Calculated properties

compound & case & functional & remark & electron affinity [eV] \\
\hline
PtSSe & sheet, two layers, parallel, Se over Pt & PBE+D3(BJ) & doubtful & 5.3 \\
indium(II) selenide & two-dimensional crystal, two monolayers stacked with a 180° twist, selenium over hollow sites & r2SCAN+rVV10 & - & 4.4 \\